First-principles data

[r²SCAN] TiPtS3Te, 2D form (remark: doubtful): density of states within about 0.4 eV of the Fermi level = 0.236 states/eV per atom
[PBEsol] hexagonal Ta4NbVN6 (No. 174): density of states within about 0.4 eV of the Fermi level = 0.202 states/eV per atom, energy of mixing from Ta2VN3 and Ta2NbN3 in the P-6 structure = 1.034 meV/atom
[BLYP] trigonal TaNb2C3 (No. 164), vanadium dopant on a Nb site, 1 in 8: density of states within about 0.4 eV of the Fermi level = 0.373 states/eV per atom
[PBEsol] WGeSi (I4mm), neutral N interstitial, 27-atom cell: density of states within about 0.4 eV of the Fermi level = 0.204 states/eV per atom
[PBEsol] trigonal CSi3 (No. 156), V_Si^{0} defect (site 5 of 6), under -0.5% of biaxial strain in the (0001) plane, 32-atom cell (remark: doubtful): density of states within about 0.4 eV of the Fermi level = 0.201 states/eV per atom
[LDA] cubic Si4Ge3C (No. 215), V_Ge^{0} defect, 32-atom cell: density of states within about 0.4 eV of the Fermi level = 0.246 states/eV per atom
[PBEsol] tetragonal AuCu2AsS4 (No. 111), Ge_As defect, 1 in 4 (remark: doubtful): density of states within about 0.4 eV of the Fermi level = 0.429 states/eV per atom
[PBEsol] orthorhombic LaPd2Pt3 (No. 65): density of states within about 0.4 eV of the Fermi level = 0.705 states/eV per atom, energy of mixing from LaPd5 and LaPt5 in the P6/mmm structure = 9.588 meV/atom